monoclinic CoNiSi<sub>4</sub> (C2/m, monoclinic) was studied in PBE, where its average distance from the Co site to its 8 nearest neighbors equals 2.317 angstrom.